HSE06 on r²SCAN geometries gives a Zn atom (bonded to 4 O and 1 H; to 4 O without the defect; 1.91 Å from the defect) at interstitial H (charge -1; as H on metal; nearest metals In at 1.9 Å, Zn at 1.9 Å, Zn at 3.0 Å, In at 3.1 Å and In at 3.3 Å) in amorphous indium gallium zinc oxide with an atomic ratio of In:Ga:Zn = 5:1:6 (remark: such values missed their lab check; a learned potential made the glass; usually not the lowest form at this charge) a nuclear quadrupole coupling constant C_Q of ⁶⁷Zn of -18.0 MHz.
HSE predicts that C-site B in 4H-SiC (charge-state-specific ground-state geometry) (remark: not checked against measurements) has a (+/0) donor level above the valence band of 0.18 eV, a shift per unit pressure of the (+1/0) defect level measured from the valence band edge, E_T − E_V of 1 meV/GPa and a pressure coefficient of the energy separation from the (+1/0) level up to the CBM of 2 meV/GPa.
GGA-PBEsol gives Ru2LaGe2 (I4/mmm, tetragonal) (r²SCAN geometry) a (ρ₀λ)_a, constant mean free path of 26.7 ×10⁻¹⁶ Ω m², a (ρ₀λ)_c, constant mean free path of 10.0 ×10⁻¹⁶ Ω m² and a resistivity-mean free path product ρλ in the constant-λ approximation (from the orientationally averaged conductivity) of 17.2 ×10⁻¹⁶ Ω m².
r²SCAN+rVV10 predicts that Mg and Si co-doped wurtzite AlN (8.33% and 8.33% of cation sites, respectively) ((0001)-oriented film at +3% biaxial strain, single Al40Mg4Si4N48 special quasirandom structure) has a volume/cation of 21.70 Å3, a c/a axial ratio of 1.526, a mean internal coordinate u of 0.3904 and an average in-plane stress (positive = tensile, negative = compressive) of 12.2 GPa.
HSE06 on r²SCAN geometries gives an O atom (bonded to 2 Ga and 2 Zn; to 2 Ga and 1 Zn without the defect; 2.49 Å from the defect) at an O vacancy (charge 0; the missing O was bonded to 2 Ga and 2 Zn; nearest metals Ga at 1.4 Å, Ga at 1.6 Å, Zn at 2.1 Å, Zn at 2.6 Å and Ga at 3.4 Å) in amorphous Ga-Zn oxide (Ga:Zn = 2:1) (remark: such values missed their lab check; a learned potential made the glass; the sign means little, as η is near 1) a C_Q(¹⁷O) of 4.24 MHz.
GGA-PBEsol predicts that rocksalt CaO (stress-free, space group Fm-3m) (remark: not checked against measurements) has a lowest zone-centre optical mode frequency (16-atom cell, LO–TO splitting neglected) of 179 cm^-1 and a highest long-wavelength optical phonon frequency (16-atom cell, no longitudinal-transverse splitting) of 471 cm^-1.
r²SCAN+rVV10 predicts that 3-hexyne adsorbed on bare Ru(0001) slab (1.01 nm² surface unit cell) has a molecular E_ads, negative for exothermic adsorption of -3.57 eV.
CCSD(T)//ωB97X-D3(BJ) predicts that RhCl(CO)2 + SiH2Cl2 → Rh(SiH2Cl)Cl2(CO)2 (gas phase, oxidative addition) (remark: the same calculation in ωB97M-V missed its lab check on transition metals' reaction enthalpies) has a reaction enthalpy ΔH_r (298 K) of -37.6 kJ/mol.
HSE06 (partly with r²SCAN force constants) + T-matrix and Boltzmann transport gives Li in an interstitial position in cubic In2O3 (q = +1, defect density 1×10²⁰ cm⁻³, without phonon-carrier scattering) (remark: the same calculation in r2SCAN missed its lab check on dopants that give free carriers; the defect's scattering is probably a little low) an average phonon-defect scattering rate at 0.5 THz of 0.0097 ns⁻¹, an average phonon-defect scattering rate at 1 THz of 0.17 ns⁻¹, an average phonon-defect scattering rate at 1.5 THz of 0.97 ns⁻¹, an average phonon-defect scattering rate at 2 THz of 3.8 ns⁻¹, an average phonon-defect scattering rate at 3 THz of 48 ns⁻¹ and an average phonon-defect scattering rate at 4 THz of 60 ns⁻¹.
one-shot HSE06 on r²SCAN+rVV10 orbitals and geometries gives an unsupported orthorhombic TiO2(100) film (α-PbO2 type, Pbcn, 6 cation layers) (Miller indices referred to a 4.5 × 5.5 × 4.9 Å cell, clean surface) (remark: not checked against measurements; one-shot gaps come out too wide in this compound; the k-mesh can miss a band edge) an electron affinity E_vac − E_C (avg. of both sides) of 4.28 eV and a theoretical band gap (counting any surface states) of 4.56 eV.
ωB97M-V//ωB97X-D3(BJ) gives the GeO⁺ + Br + 2e⁻ channel in electron ionization of gaseous GeOBr (remark: not checked against measurements) a thermochemical threshold at 0 K of 11.48 eV.
HSE06 ΔSCF on r²SCAN+rVV10 geometries gives a surface O atom (bonded to H and Si, and to Hf of the adsorbate; level with the adsorbate-free surface's top heavy atom) beside the adsorbed product of the step Hf-O-H* + LaCp3 → Hf-O-La(C5H5)2* + CpH (earlier: HfCl4 binds at O-H and loses Cl as HCl, then H2O replaces the grafted group's Cl with OH, releasing HCl (three times)) on silanol-terminated SiO2 (α-cristobalite, (101) face) with 4.9 single ≡Si–OH sites per nm² (0.61 nm⁻² coverage) (remark: its lab check passed, but had no case like this; the product may have lower forms) an O 1s core-electron binding energy (CEBE) from the adsorbate-free substrate's vacuum level on a scale anchored to one measured line of 539.67 eV and a XPS chemical shift of O 1s from the substrate component of 1.72 eV.
GGA-PBEsol gives the SnS-type SnTe monolayer (ε_armchair = +4%, zigzag axis fixed, relaxed from a polar configuration) (remark: not checked against measurements) a valence-band maximum (VBM) vs. vacuum above the slab of -4.147 eV and a vacuum-aligned CBM (top-side vacuum reference) of -3.578 eV.
PBE0-D3(BJ)//ωB97X-D3(BJ) predicts that the gas-phase dissociative electron attachment e⁻ + GeCl3(OSiMe3) → GeCl3⁻ + OSiMe3 (remark: not checked against measurements) has a thermochemical threshold at 0 K of 0.49 eV.
DFT-LDA predicts that wurtzite GaN with oxygen substituted on 6.25% of anion sites and a compensating cation-vacancy concentration of 2.08% of cation sites (stress-free Ga47N45O3 supercell, coherent polarization reversal via the layered hexagonal structure) has a spontaneous polarization P_s (half the switched charge along c) of 132.2 μC/cm2.
HSE06+D3(BJ)//r²SCAN+rVV10 gives a lone Ir atom adsorbed on F-covered Si(100)-2×1 (two F per dimer, one on each Si atom) (with any surface reaction taken into account) (remark: the same calculation in r2SCAN+rVV10 missed its lab check; an atom lies within the surface; it reacts with the surface, and a lower structure may well be missing) a −E_ads, relative to the free atom (positive for stable adsorption) of 5.65 eV.
r²SCAN+rVV10 gives the reaction Si-O + NH3 → Si-NH2 + H-O of one molecule with one Si-O bond in organosilicate glass (SiCOH) with one methyl group to three Si (modelled as Si30C10O55H30) (at one 1.63 Å bond picked for a low product, with the attacked Si bonded to 3 O and 1 C, and the leaving O to 2 Si at an angle of 151° to the bond) (remark: barely checked against measurements; the glass is a bond-switching model; probably about 0.2 eV too low, to judge by coupled cluster on molecules) a ΔE‡ (relative to the separated gas molecule and glass) of 1.12 eV and a ΔE‡ relative to the molecule's lowest minimum beside the bond of 1.39 eV.
r²SCAN+rVV10 predicts that the etch step (*N)2(*NH)SiF + HF(g) → (*N)2SiF2 + *NH2 (HF breaking the Si-N back bond (to *NH), with a neighbouring group of the surface as the proton's relay) on amorphous Si3N4 with 4.3 NH2 and 4.3 NH per nm² (at the Si that starts bonded to F at 1.61, N at 1.70, N at 1.78 and N at 1.82 Å, whose 1.70 Å bond breaks, 1.16 nm² cell) (remark: not checked against measurements; one patch of a glass that a learned potential made; one site of one small amorphous model; other bonds change too; the surface is metastable, as it has a lower form) has a reaction energy at the most favourable site found (product relative to separated reactants) of 1.04 eV.
RPBE//rev-vdW-DF2 gives the reaction Mo(PhEt)* → Mo* + PhEt* on Mo(110) (PhEt: ethylbenzene) (remark: this method puts whole depositions too far uphill) a ΔE of reaction with adsorbates at infinite separation of -0.11 eV.
CCSD(T)//ωB97X-D3(BJ) gives dissociative electron attachment to gas-phase P(SiH3)3 forming SiH3⁻ and P(SiH3)2 (remark: not checked against measurements) a thermochemical threshold at 0 K of 1.76 eV.
r²SCAN+rVV10 gives a Pca2_1 Hf0.5Zr0.5O2 (011) slab in vacuum (8 cation layers) (polar axis c, Hf and Zr in alternate planes, with 1 × (O replaced by N on the positive face and O replaced by F on the negative face) per 37 Å² cell) (remark: not checked against measurements) a mean nearest-neighbor cation–anion distance in cation layer 7 from the polarization's positive face of 2.142 angstrom and a mean nearest-neighbor cation–anion distance in cation layer 8 from the polarization's positive face of 2.080 angstrom.
r²SCAN predicts that Hf-site Be in baddeleyite-type HfO2 (total magnetic moment 0 μB for q = 0 and 1 μB for q = -1, metastable configuration at q = 0) (remark: it has rearranged away from the named sites; the same atoms are lower as another defect; one charge is never the lowest (negative U); one vibration describes it poorly; the host also self-traps holes; from an extrapolated curve; such barriers missed their lab check, and real ones can be far lower) has a height of the crossing point above the initial-state minimum in the configuration coordinate diagram, hole capture at q = -1 of 0.52 eV.
r²SCAN + Landauer transport gives the Al-terminated θ-CuAl2(110)/Al2-terminated θ-CuAl2(110) interface with 3.3 × 10¹⁴ C atoms/cm² (stacking from bottom to top, close-packed rows parallel) (remark: this method missed its lab check on sharp joins of pure metals; an idealized interface) an area-normalized resistance of 0.791 fΩ m², a 1 − T̄ (T̄ = mean electron transmission probability) of 41.4 % and a Landauer conductance per unit area of 0.5242 ×10¹⁵ S/m².
PBE0-D3(BJ) on r²SCAN+rVV10 geometries predicts that the reaction Si-N + HF → Si-F + H-N of one molecule with one Si-N bond in amorphous SiBCN containing 8 atomic percent hydrogen (modeled as Si28B24N54C8H10) (at one 1.83 Å bond picked for a low product, with the attacked Si bonded to 3 N and 1 C, and the leaving N to 1 B and 2 Si at angles of 97° and 127° to the bond) (remark: the same calculation in r2SCAN+rVV10 missed its lab check on reaction energies; the glass is a bond-switching model; this glass's gap and easiest reactions may be those of defects) has a Δ_rE relative to the infinitely separated molecule and glass, negative if exoergic of -2.98 eV.
detailed balance with unit sticking on r²SCAN+rVV10//rev-vdW-DF2 predicts that adsorbed CH3I on the Ni-terminated (100) surface of δ-Ni2Si (axis convention b < a < c) (remark: the same calculation in rev-vdW-DF2 missed its lab check on binding energies) has a lg(k_des/s⁻¹) at T = 200 °C of 2.3, a lg(k_des/s⁻¹) at T = 300 °C of 4.5 and a lg(k_des/s⁻¹) at T = 400 °C of 6.1.
r²SCAN gives an O atom (bonded to 2 In and 2 Zn; 2.64 Å from the defect) at an O vacancy holding one H (charge -1; as H on metal; the missing O was bonded to 3 In; nearest metals In at 1.6 Å, In at 2.1 Å, In at 2.2 Å, Ga at 2.9 Å and Ga at 3.5 Å) in amorphous InGaZnO4 (cooled at 3 K/ps) (remark: such values missed their lab check; a learned potential made the glass; metals trap two of the electrons, and in HSE06 such forms are almost never as stable as charge +1) a C_Q(¹⁷O) of 1.52 MHz and an electric-field-gradient (EFG) asymmetry η of 0.51.
ωB97M-V//ωB97X-D3(BJ) gives gaseous mmp (name: 1-methoxy-2-methyl-2-propoxyl radical) an O 2p component of the MO hosting the attached electron after geometry relaxation of the anion of 79 %, a C 2p component of the MO hosting the attached electron after geometry relaxation of the anion of 12 % and an rms radius of the added electron's orbital at the anion equilibrium geometry of 1.5 angstrom.
r²SCAN+rVV10//rev-vdW-DF2 gives the reaction H2* → 2 H* on Rh(111) precovered with 1.3 (Cp) per nm² (1.57 nm² cell) (remark: the same calculation in rev-vdW-DF2 missed its lab check on clean surfaces' barriers; the slab's lower magnetic state isn't used) a reverse reaction barrier with respect to separately adsorbed products of 0.68 eV and an apparent activation energy relative to the gas-phase reactant of -0.59 eV.
LC-ωPBE predicts that V_O defect in the interface region of a-SiO2 on a-InGaZnO4, interface model 2 (5.4 Å into the amorphous SiO2 from interface 1, total charge 0, reaction: Si-Si + a free H atom → Si• + H-Si, or a bridge of H) (remark: one path at one site in one model; a doubtful saddle; no saddle lies above both ends; not checked against measurements) has an activation energy of the reverse reaction of 1.05 eV.
r²SCAN on r²SCAN+rVV10 geometries gives a Cl atom (in ClMoO2; bonded to Mo) of the adsorbed product of the step MoO2Cl2 → MoO2Cl* + Cl* on Ir(111) (clean surface) (0.98 nm⁻² coverage) (remark: the product may have lower forms) a Bader effective charge of chlorine in the ground state of -0.49 e, a Bader atomic charge q(Cl) in the core-hole final state, hole charge counted of 0.05 e and a number of electrons gained by the adsorbate on core-hole formation from Bader analysis, which overestimates the charge transfer of 0.74.
HSE06+rVV10 on r²SCAN+rVV10 geometries gives one copper atom on an unsupported InSe monolayer with one selenium vacancy on the upper side (remark: not checked against measurements; a trap on the path costs more to leave; from below, a trap on the path costs more to leave; leaving the opening costs more) an E_b(top→bottom) through the sheet, referenced to the landing site of 0.70 eV and a penetration barrier from below, relative to the landing site of 0.43 eV.
scalar-relativistic LDA gives the isolated neutral Ge–Au diatomic system (lowest state found, referenced to the free atoms) (remark: not checked against measurements) a pair interaction energy at an interatomic distance of 1.4 Å of 27.67 eV, a pair interaction energy at an interatomic distance of 1.5 Å of 15.60 eV, a pair interaction energy at an interatomic distance of 1.6 Å of 7.919 eV, a pair interaction energy at an interatomic distance of 1.8 Å of -0.004 eV, a pair interaction energy at an interatomic distance of 2 Å of -2.961 eV and a pair interaction energy at an interatomic distance of 2.2 Å of -3.813 eV.